Calculated properties

Within r2SCAN + one-dimensional multiphonon theory with HSE06 coupling, a pair made of a substitutional As impurity at the Si site and a substitutional C impurity at the O site (AsSi–CO) in quartz (SiO₂) in P3₂21 (net spin 0 μB at charge -1 and 1 μB at charge -2, in a metastable form at charge -1) (remark: it has rearranged away from the named sites; one charge is never the lowest (negative U); the pair isn't bound at some charges; the carrier changes its orbital on the way; from an extrapolated curve; the repulsion is overstated; such values missed their lab check badly, and real capture can be far faster) is found to have an electron capture cross section by direct multiphonon emission at 300 K for the defect in charge state -1 of 1.4e-24 cm².

An O atom (bonded to 2 In and 1 Ga; 3.90 Å from the defect) at an O vacancy with one H 3.9 Å away (charge -1; as H on metal; the missing O was bonded to 2 Ga and 1 Zn; the metals nearest to the vacant site are Ga at 1.3 Å, Ga at 2.1 Å, In at 2.1 Å, Ga at 3.3 Å and Ga at 3.4 Å) in amorphous In-Ga-Zn oxide (In:Ga:Zn = 1:2:1) was studied in r2SCAN meta-GGA (remark: not checked against measurements; a learned potential made the glass; metals trap two of the electrons, and in HSE06 such forms are almost never as stable as charge +1; without the cell's charged background, about 0.2 eV higher per unit of positive charge; with the core hole its sign may differ), where its O 1s BE shift (initial state only) vs. mean O BE of the defect-free film equals -0.53 eV and its initial-state contribution to the O 1s binding energy shift, referenced to the same atom with no defect present equals -0.02 eV.

CH₃CH* + O* -> CH₃C* + OH* on Rh (100) was studied in optB88-vdW//rev-vdW-DF2 (remark: the same calculation in rev-vdW-DF2 missed its lab check), where its activation energy Ea (reference: reactants adsorbed separately) equals 0.59 eV.

Within HSE06 ΔSCF on r2SCAN geometries, a pair made of a substitutional Mg impurity at the Ga site and a substitutional N impurity at the P site (MgGa–NP) in 3C-GaP (charge -1, atom: Ga with 1 N at 2.00 Å and 3 P at 2.38 to 2.42 Å, 2.0 Å from the defect) (remark: such values missed their lab check, which had only other elements; one k-point can split like atoms by about 0.3 eV) is found to have a Ga 2p binding energy shift with respect to the pristine bulk of -0.08 eV.

gaseous tBuI (name: tert-butyl iodide) was studied in binary-encounter-Bethe (BEB) theory on Hartree-Fock orbitals with an ωB97M-V threshold (remark: this method missed its lab check), where its total electron-impact ionization cross section at the peak equals 16.1 Å².

Within r2SCAN on r2SCAN+rVV10 geometries, an O atom (bonded to C and Ti; one of 2 alike) of intact adsorbed Ti(OiPr)4 on hydroxyl-covered monoclinic HfO₂(-111) with OH densities of 2.3 nm⁻² (terminal) and 2.3 nm⁻² (bridging) (coverage 0.57 per nm²) is found to have a Q_Bader of O (ground state) of -1.14 e, an atoms-in-molecules (AIM) charge on O with the core vacancy present and its charge counted of -0.70 e and an adsorbate's uptake of Bader electrons in response to core ionisation (overstates the charge transfer) of 0.20.

Within r2SCAN+rVV10, the reaction SiH3(g) + H* → SiH4(g) (abstraction by a radical) at a surface C atom on H-covered (111) surface of diamond (0.88 nm² cell) is found to have a TS distance between the Si and H atoms that become bonded of 1.63 Å, a transition-state interatomic distance of the C–H bond broken in the reaction of 1.60 Å and a lower bound on the imaginary frequency of the transition state of 760 1/cm.

interstitially incorporated Re in amorphous NbN (relaxed from the largest voids, mean over sites) was studied in r2SCAN meta-GGA (remark: not checked against measurements; a learned potential made the glass; the glass settled further at some sites), where its dissolution energy relative to bulk Re equals 1.44 eV.

Within rev-vdW-DF2 on r2SCAN+rVV10 geometries, free-standing monolayer 1H-MoS₂ with one Re_Mo substitutional defect and one adsorbed Pt atom (remark: the same calculation in r2SCAN+rVV10 missed its lab check; a lower state that displaces an atom of the sheet isn't counted) is found to have a most favorable site energy, adatom on the perfect sheet as reference of -0.16 eV.

A pair made of a substitutional Si impurity at the As site and an interstitial Li atom (Si_As–Liᵢ) in zinc-blende GaAs in F-43m (charge 0, C3v symmetry, local vibrational mode: the 2nd highest of 4, shared by the defect's Si and Li, 2-fold degenerate) was studied in RPBE at r2SCAN's lattice, where its vibrational wavenumber in the harmonic approximation using a cell with 64 sites and a single k point equals 380 1/cm.

Within a collision-limit estimate on PBE0-D3(BJ), the gas-phase reaction ZrCpF3 → ZrCpF2 + F (remark: not checked against measurements) is found to have a common logarithm of an upper bound on the high-pressure-limit rate constant in s⁻¹ at 200 °C of -50.3, a common logarithm of an upper bound on the high-pressure-limit rate constant in s⁻¹ at 300 °C of -38.6 and a common logarithm of an upper bound on the high-pressure-limit rate constant in s⁻¹ at 400 °C of -30.4.

Within DFT (PBEsol), Mo_Ti at the prismatic ⟨a⟩ edge dislocation in Ti in P6₃/mmc (Burgers vector 1/3⟨11-20⟩, line along [0001], glide plane (1-100), one defect per 9.2 Å of line) is found to have a nearest-neighbor distance of Mo in the bulk of 2.70 Å and a Löwdin charge of Mo in the bulk of -0.21 e.

Within r2SCAN+rVV10, an adatom of H on free-standing monolayer TiS3 (remark: depends on the cell's size; a carrier spreads over the cell; the same atoms are lower as another defect; not checked against measurements) is found to have a binding energy of the free neutral atom to the sheet (positive if bound) of 1.56 eV.

gaseous TaCl4(acac) (name: (acetylacetonato)tetrachlorotantalum) was studied in binary-encounter-Bethe (BEB) theory on G0W0 levels//ωB97X-D3(BJ) (remark: not checked against measurements), where its total ionisation cross section σ_ion for 70 eV electrons equals 33.5 Å², its total ionisation cross section σ_ion for 100 eV electrons equals 32.5 Å², its total ionisation cross section σ_ion for 200 eV electrons equals 25.8 Å², its total ionisation cross section σ_ion for 500 eV electrons equals 15.1 Å² and its total ionisation cross section σ_ion for 1000 eV electrons equals 9.14 Å².

The reaction O-H* + ZrCl4 → O-ZrCl3* + HCl (first ligand exchange) on hydroxylated hexagonal La2O3(0001), with 10.0 OH per nm² (1.20 nm² cell) was studied in RPBE//r2SCAN+rVV10 (remark: not checked against measurements; a more strongly bound state lies off this path; other bonds change too), where its adsorption energy prior to reaction, negative for binding equals -1.79 eV.

the 2H⁺/2e⁻ reduction of [TeOF(OH)₄]⁻ to [TeOF(OH)₂]⁻ and 2 H₂O in water was studied in PBE0-D3(BJ)/SMD//B3LYP-D4 with no outer waters (remark: the same calculation in ωB97M-V/SMD missed its lab check; the method's mean absolute error on like measurements is 0.38 V), where its E°_red (vs. SHE) equals 1.06 V.

A substitutional Zn impurity at the Ru site (ZnRu) in RuSi in Pm-3m was studied in r2SCAN meta-GGA, where its Zn Bader charge equals 0.31 e, its Zn magnetic moment equals 0 μ_B, its V_rel equals 2.6 Å^3, its shortest zinc-silicon distance equals 2.56 Å and its shortest zinc-ruthenium distance equals 2.90 Å.

An ordered monolayer of the alkyne C12H5F17 (R-C≡CH → RCC* + ½ H2, R = 1H,1H,2H,2H-perfluorodecyl) on bare Cu(100) (3.16 molecules per nm², 1 per cell) was studied in BEEF-vdW on rev-vdW-DF2 geometries (remark: this kind of calculation missed its lab check; such changes were mostly too negative), where its work function difference (coated minus uncoated) equals 0.22 eV.

A pair made of a substitutional Al impurity at the Zr site and a substitutional F impurity at the O site (AlZr–FO) in ZrHfO₄ in Pc (polar orthorhombic phase, Hf and Zr in alternate (001) planes, charge +1, spin 1/2, on the O site with 2 Hf and 1 Zr at a mean 2.11 Å, about C1 symmetry, nucleus: O with 1 Al at 1.97 Å, 1 Zr at 2.08 Å, 1 Hf at 2.23 Å and 1 O at 2.27 Å, 2.27 Å from the atom with the most spin) was studied in DD-PBE0 on HSE06 geometries (remark: a lower, rearranged state exists), where its isotropic ¹⁷O hyperfine constant A_iso equals -50.8 MHz, its ¹⁷O anisotropic hfi parameter (A∥ − a)/2 equals -43.4 MHz, its electric quadrupole interaction constant eQV_zz/h of O-17 equals -3.38 MHz and its atomic spin population (Voronoi partitioning) equals 0.264 electrons.

Within optB88-vdW//rev-vdW-DF2, the reaction TiCpCl3* → TiCl3* + (Cp)* on Al-terminated γ-TiAl(110) precovered with 6.6 H per nm² (1.37 nm² cell) (remark: the same calculation in rev-vdW-DF2 missed its lab check on clean surfaces' barriers; the layer rearranges into a lower form than its reference; counts from the reactant's rearranged layer; the top may be too high, as its layer is in a higher form than the reactant's; DFT didn't follow the whole path) is found to have an ETS − EIS, with the adsorbed reactant as initial state of 1.07 eV.

Within r2SCAN+rVV10//rev-vdW-DF2, the elementary step CCHCHCC* → CCHCHC* + C* on RuAl(110) with mixed Al/Ru termination (remark: the same calculation in rev-vdW-DF2 missed its lab check; the slab's lower magnetic state isn't used) is found to have an ETS − EIS, with the adsorbed reactant as initial state of 1.09 eV.

Within HSE06 ΔSCF on r2SCAN+rVV10 geometries, an S atom (in COS; bonded to C) of reacted COS (inserted into a surface Si-Si bond) on Si(100)(2×1) with 0.5 ML OH and 0.5 ML H paired on each dimer, with OH confined to one side of the row (coverage 0.85 per nm²) (remark: not checked against measurements; the surface is metastable, as it has a lower form; other products may be lower; less sure, as electrons probably drifted into a level that the hole pulls down) is found to have an EB(S 2p3/2) − EB(S 2p3/2, S bonded to C in COS gas) of -4.43 eV.

A free-standing 0.84 nm diameter [110] nanowire of Ta2Si in I4/mcm (30 atoms per repeat, as Ta20Si10, in a competing spin state with moments of up to 0.29 μB that sum to 1.12 μB) was studied in r2SCAN meta-GGA (remark: partly reconstructed from the ideal cut; magnetic here, unlike the bulk, perhaps spuriously), where its energy per 30-atom cell above the magnetic state with local moments of up to 0.19 μB totaling 0.87 μB equals 0.004 eV.

An In atom (bonded to 5 O; to 6 O without the defect; 3.72 Å from the defect) at an O vacancy with one H 2.0 Å away (charge -1; as H on metal; the missing O was bonded to 3 In; the metals nearest to the vacant site are In at 1.7 Å, In at 1.7 Å, In at 2.2 Å, Ga at 3.6 Å and Ga at 3.6 Å) in amorphous 3:1:2 indium-gallium-zinc oxide was studied in LAK on r2SCAN geometries (remark: such values missed their lab check, which had only other elements; a learned potential made the glass; metals trap two of the electrons, and in HSE06 such forms are almost never as stable as charge +1), where its C_Q (e²qQ/h) of ¹¹⁵In equals -333 MHz.

Al on Ga's site next to Fe on Ga's site in wurtzite GaN in P63mc (charge 0, spin 5/2, about C1 symmetry, nucleus: Al with 4 N at 1.89 to 1.91 Å, part of the defect, 3.18 Å from the atom with the most spin) was studied in HSE06 hybrid DFT (remark: the isotropic part lacks core polarization), where its isotropic ²⁷Al HFCC equals 2.42 MHz and its b(²⁷Al) = (A∥ − A_iso)/2 equals 0.63 MHz.

Within r2SCAN meta-GGA, cubic SrTiO₃ (Pm-3m) containing 2.1×10²¹ cm⁻³ substitutional Ta on Ti sites (12.5% site fraction) (periodic array of neutral dopants, at the undoped r2SCAN lattice, no spin-orbit coupling) (remark: not checked against measurements; forms that distort the whole host were lower) is found to have a dopant-induced VB edge shift (host-core reference) of -0.178 eV, a Bloch spectral weight of the VB edge of 99 %, a VBM weight on Ta of 0.0 %, a dopant-induced CB edge shift (host-core reference) of 0.072 eV, a spectral weight retained by the conduction band edge of 98 % and a projection of the CBM state onto Ta of 9.3 %.

Ni segregant at the O-terminated Ir(111)/SiO₂(0001) coincidence interface (SiO₂ as α-quartz) (substituting on the most open Ir site, one solute atom per 0.83 nm², matched at 13:4 surface cells, rotated by 13.9°, SiO2 strained by -0.4% and -0.4%) was studied in r2SCAN meta-GGA (remark: not checked against measurements; an idealized interface, with no sites tried inside the SiO2; the partner has distorted; may depend strongly on the coverage), where its energy of the segregated solute minus that of the solute on a substitutional site in bulk Ir equals -0.62 eV.

the gas-phase dissociative ionization e⁻ + HfCl2(NMe2)2 → HfCl2(NMe2) + NMe2⁺ (rearranged) + 2 e⁻ was studied in ωB97M-V//ωB97X-D3(BJ) (remark: not checked against measurements), where its thermodynamic threshold (T = 0 K) equals 9.91 eV.

Within transition-state theory on r2SCAN+rVV10, the reaction Ge-O + HBr → Ge-Br + H-O of one molecule with one Ge-O bond in vitreous GeO₂ (at one 1.76 Å bond picked as typical, with the attacked Ge bonded to 4 O, and the leaving O to 2 Ge at an angle of 116° to the bond) (remark: not checked against measurements; a learned potential made the glass; may be several orders of magnitude too high; the highest of 2 saddles; rough, as the saddle's unstable mode wasn't resolved; the attacked bond doesn't fully break; no tunnelling or back reaction) is found to have a log10 of the first-order rate constant in s⁻¹ at 25 °C for a molecule adjacent to the bond of 1.4 and a log10 per-bond rate (s⁻¹, equilibrated with 1 bar of gas, 25 °C) of -5.7.

antipolar orthorhombic (Pbca) HfO2 with Ca on 6.25% of the cation sites and W on 6.25% of the cation sites (stress-free, one quasi-random Hf28Ca2W2O64 cell) was studied in HSE06 on r2SCAN+rVV10 geometries (remark: not checked against measurements), where its computed energy gap (counting any defect levels) equals 3.88 eV.

The reaction SiH3(NiPr2) → SiH3* + NiPr2* (dissociative adsorption) on bare InAs(110) (1.57 nm² cell) was studied in transition-state theory on HSE06-D3(BJ)//r2SCAN+rVV10 (remark: r2SCAN+rVV10 missed its lab check on barriers; a lower path may exist), where its log10 of the rate constant in s⁻¹ from the adsorbed state at 100 °C equals -6.2, its log10 of the rate constant in s⁻¹ from the adsorbed state at 200 °C equals -2.3, its log10 of the rate constant in s⁻¹ from the adsorbed state at 300 °C equals 0.3 and its log10 of the rate constant in s⁻¹ from the adsorbed state at 400 °C equals 2.0.

A pair made of a substitutional Ca impurity at the Ga site and a substitutional Ge impurity at the Ga site (CaGa–GeGa) in monoclinic Ga₂O₃ (charge +1, spin 1/2, on the Ga site with 4 O at a mean 1.84 Å and the Ga site with 6 O at a mean 2.00 Å, about C1 symmetry, nucleus: O with 3 Ga at 1.85 to 1.96 Å, 2.74 Å from the atom with the most spin) was studied in HSE06 hybrid DFT, where its ¹⁷O A-tensor eigenvalue of smallest magnitude equals -1.17 MHz, its intermediate-magnitude principal value of the ¹⁷O hyperfine tensor equals -1.49 MHz, its ¹⁷O HFC principal value Aii (greatest in magnitude) equals -24.9 MHz and its core correction A1c to the ¹⁷O Fermi-contact hyperfine coupling equals 6.30 MHz.